{"formula": "HfZr2O3", "sg": "P-62c", "xc": "DFT-HSE06", "E_mix (ref. ZrO and HfO, both P6̄2m) [meV per atom]": 7.078}